First-principles data

According to r²SCAN + Landauer transport, the Σ43 (761)[-111] symmetric tilt grain boundary in fcc Ir (remark: this method missed its lab check; may not be converged) has a resistance-area product of 0.427 fΩ m², an average electron reflection coefficient of 46.2 % and a G/A (Landauer) of 1.083 ×10¹⁵ S/m². According to DFT (r2SCAN), a Ta atom (bonded to 1 O at 2.02 Å and 5 N at 2.14 to 2.34 Å; bonded to the added O; 4.3 Å into the electrode from the electrode's outer plane) at interstitial O (3.3 Å into the electrode from the electrode's outer plane) in a stack of TaN(001)/a-Al₂O₃/TaN(001) (+4.8 O/nm²) (remark: one small model of the interface; the stack has a lower, rebuilt form; includes a wider rearrangement of the stack) has a tantalum net charge from Bader partitioning of the ground-state density of 1.78 e. According to DD-r²SCAN, N on Si's site next to interstitial C in diamond cubic Si (space group Fd-3m) (in its lowest form at each charge) has a lowest principal value of the force dipole tensor at defect charge q = +1, Fermi level at the top of the valence band (positive when it dilates the crystal) of -23.0 eV, an intermediate principal value of the force dipole tensor (elastic dipole, positive for dilation of the crystal) in the +1 charge state, EF at the valence band top of -10.5 eV and a most positive principal value of the elastic dipole tensor for charge state +1, Fermi level pinned at the VBM (positive for an expansive defect) of -0.1 eV. According to PBE0-D3(BJ), the gas-phase reaction GaH2(OMe) → GaH + MeOH has a magnitude of the imaginary frequency at the transition state of 1425 1/cm, a breaking Ga-H bond length in the transition state of 1.635 Å, a breaking Ga-O bond length in the transition state of 1.983 Å and a dTS(O-H), forming bond of 1.403 Å. At the r²SCAN + T-matrix and Boltzmann transport level, the Au_C defect in zinc blende SiC (+3 charge state, 1 × 10²⁰ defects per cm³, excluding phonon scattering by free carriers) (remark: this method missed its lab check on dopants that give free carriers; the defect's scattering is probably a little low) shows an average inverse relaxation time for phonon-defect scattering at 2 THz of 31 ns⁻¹, an average inverse relaxation time for phonon-defect scattering at 3 THz of 81 ns⁻¹, an average inverse relaxation time for phonon-defect scattering at 4 THz of 26 ns⁻¹, an average inverse relaxation time for phonon-defect scattering at 6 THz of 37 ns⁻¹, an average inverse relaxation time for phonon-defect scattering at 8 THz of 110 ns⁻¹ and an average inverse relaxation time for phonon-defect scattering at 12 THz of 140 ns⁻¹. At the r²SCAN ΔSCF on r²SCAN+rVV10 geometries level, a Cl atom (in Cl3MoO; bonded to Mo, and to W of the surface) of the adsorbed product of the step MoOCl4 → MoOCl3* + Cl* on adsorbate-free W(110) (adsorption density 0.88 nm⁻²) (remark: its lab check passed, but had no case like this; not fully relaxed in its magnetic state; the product may have lower forms) shows a Cl 2p3/2 BE (vs. EF, one-point calibration to experiment) of 198.68 eV. According to scalar-relativistic Hartree-Fock, the N–W pair (neutral atoms, isolated) (b = 0 trajectory on the lowest electronic state found, as a function of relative translational energy) (remark: not checked against measurements; lacks spin-orbit coupling, which matters here) has a closest-approach distance at 1 eV of 1.428 Å, a closest-approach distance at 3 eV of 1.367 Å, a closest-approach distance at 10 eV of 1.232 Å, a closest-approach distance at 30 eV of 1.066 Å and a closest-approach distance at 100 eV of 0.857 Å. At the r²SCAN+rVV10 level, the reaction Si-O + HF → Si-F + H-O of one molecule with one Si-O bond in BPSG dielectric containing three boron and two phosphorus atoms per 14 silicon atoms (represented by Si₂₈B₆P₄O₇₅) (attack on Si bonded to 4 O, cleaving one typical 1.61 Å bond to O that bridges 2 Si at 150°) (remark: the glass is a bond-switching model) shows a ZPE correction to the energy of the unreacted molecule next to the bond (relative to the free gas and bare glass) of 0.07 eV, a transition-state ΔZPE with respect to the free molecule and the bare glass of 0.02 eV and a reaction-energy zero-point correction ΔZPE (free gas and pristine glass as reference) of 0.09 eV. At the binary-encounter-Bethe (BEB) theory on Hartree-Fock orbitals with an ωB97M-V threshold level, gaseous C2F5CN (name: pentafluoropropionitrile) (remark: its ionization threshold is unsure) shows a maximum total ionisation cross section by electron impact of 9.62 Å². According to ωB97X-D3(BJ), gaseous RhH2Cl⁺ (doublet, rearranged, cation of: chlorodihydridorhodium) (remark: a ground state's spin is unsure) has an energy of zero-point vibrations of 0.444 eV. At the DFT (r2SCAN) level, the 24 In atoms in a-InGaZnO₄ obtained at a quenching rate of 270 K ps⁻¹ (defect-free quenched configuration #7) (remark: not checked against measurements; a learned potential made the glass) shows an initial-state In 1s core-level shift (CLS) from the mean binding energy of all In sites, averaged over the 9 with 5 O nearest neighbours of 0.17 eV and an initial-state In 1s core-level shift (CLS) from the mean binding energy of all In sites, averaged over the 13 with 6 O nearest neighbours of -0.13 eV. At the r²SCAN ΔSCF on r²SCAN+rVV10 geometries level, a surface N atom (bonded to 4 Ga; 2.8 Å below the surface's top heavy atom; one of 12 alike) of GaN(0001) slab with three Cl adatoms per four first-layer Ga atoms (remark: its lab check passed, but had no case like this; the slab has an unscreened polarization field) shows a N 1s BE (vs. E_vac, one-point calibration to experiment) of 403.45 eV and a final-state (screening) contribution to the N 1s binding energy shift from the substrate line of 0.07 eV. At the DFT (PBEsol) level, Al₀.₇₅Sc₀.₂₅N (wurtzite), Zr content 6.25% of cation sites, compensating cation vacancies 2.08% of cation sites ((0001) layer biaxially strained by -1%, one Al₃₂Sc₁₂Zr₃N₄₈ quasirandom cell, no configurational averaging) (remark: not checked against measurements) shows an a lattice parameter of 3.251 Å and a c lattice parameter of 4.971 Å. At the optB88-vdW//rev-vdW-DF2 level, COOH_ads → CO₂_ads + H_ads on silicon-terminated tetragonal WSi₂(112) (remark: the same calculation in rev-vdW-DF2 missed its lab check) shows an activation barrier relative to the adsorbed reactant of 0.16 eV. According to ωB97M-V//ωB97X-D3(BJ), NbCl₅ + SiHCl₃ → Nb(SiCl₃)Cl₄ + HCl (silylation, gas phase) (remark: not checked against measurements) has an enthalpy barrier at 298 K with respect to the free reactants on the singlet potential energy surface of 133.0 kJ mol⁻¹. At the PBEsol + non-self-consistent spin-orbit coupling on rescaled r²SCAN geometries level, a freestanding 0.7-nm-thick (110)-oriented thin film of Ta (space group Im3̄m, #229) (3 layers of atoms, upper face decorated with ordered nitrogen adatoms at an areal density of 6.5 nm⁻²) shows a Fermi-level DOS normalized per conductor atom of 1.13 states/(eV atom). According to rev-vdW-DF2, EtCpH adsorbed on bare Cu(111) (adsorbed as the whole molecule, 1.14 per square nanometre) has a min. d(C–Cu), adsorbate C to surface Cu of 2.32 Å. At the harmonic transition-state theory on RPBE//rev-vdW-DF2 level, CH₂CHCHCH₂O* + O* -> CH₂CHCCH₂O* + OH* on Ru (101̄1) shows a log10 of the site-normalized forward rate constant in s⁻¹ at unit coverages, 200 °C of 1.2, a log10 of the site-normalized forward rate constant in s⁻¹ at unit coverages, 300 °C of 3.4, a log10 of the site-normalized forward rate constant in s⁻¹ at unit coverages, 400 °C of 4.9 and a log10 of the site-normalized backward rate constant in s⁻¹ at unit coverages, 300 °C of 4.7. According to HSE06 ΔSCF, an N atom (bonded to 3 Ga at 1.97 to 2.02 Å and 1 Al at 2.04 Å; 2.6 Å from the defect's centre; 0.7 Å into the Al0.25Ga0.75N from the interface at the N face (000-1) of Al0.25Ga0.75N) at an O vacancy (charge +2; 1.1 Å into the amorphous Al2O3 from the interface at the N face (000-1) of Al0.25Ga0.75N) in a stack of Al₂O₃/Al₀.₂₅Ga₀.₇₅N(0001) interface (remark: atoms' shifts narrowly missed their lab check; one small model of the interface; the glass has partly ordered; includes a wider rearrangement of the stack; not converged with the cell's size) has a N 1s CLS vs. the mean BE in the defect-free Al₀.₂₅Ga₀.₇₅N interior of 0.55 eV. According to ωB97M-V/SMD//B3LYP-D4 with no outer waters, the aqueous conversion of [VO2F2]⁻ (tetrahedral, singlet) to [VO2F2(H2O)2]⁻ (octahedral, singlet) (balanced with H2O(l)) (remark: not checked against measurements) has a change in standard Gibbs free energy at 25 °C of 36.0 kJ mol⁻¹. According to B2GP-PLYP-D3(BJ)//ωB97X-D3(BJ), gaseous ICl3 (name: iodine trichloride) (remark: not checked against measurements) has an ionisation energy (vertical) of 10.17 eV, an adiabatic ionization energy (rearranged cation) of 9.53 eV, a VEA of 2.47 eV, an adiabatic electron affinity EA_ad of 3.77 eV and a vertical detachment energy of the anion of 4.46 eV. According to optB88-vdW//rev-vdW-DF2, HCOOH* on Rh(211) (remark: the same calculation in rev-vdW-DF2 missed its lab check) has a ΔE_ads (negative for stable adsorption) of -1.03 eV and an E_form (ref. H₂O(g), CH₄(g), H₂(g)) of 0.88 eV. At the rev-vdW-DF2 level, SiF₃CH₃(a) → SiF₂CH₃(a) + F(a) on the Mo(110) facet (remark: this method missed its lab check; DFT didn't follow the whole path) shows an activation barrier relative to the adsorbed reactant of 0.31 eV and an apparent activation energy relative to the gas-phase reactant of -0.01 eV. According to DFT (r2SCAN), polar orthorhombic (Pca2_1) HfO₂, Y on 6.25% of cation sites, compensating O vacancies on 1.56% of O sites, uncompensated O vacancies on 3.12% of O sites (cell relaxed to zero stress, single Hf₃₀Y₂O₆₁ SQS, all units switched together via the tetragonal structure) (remark: not checked against measurements; an electronic state is unsure) has a polarization reversal barrier of 76.2 meV per formula unit and an end-point energy difference of the switching path (final minus initial) at fixed dopant arrangement of 28.0 meV per formula unit.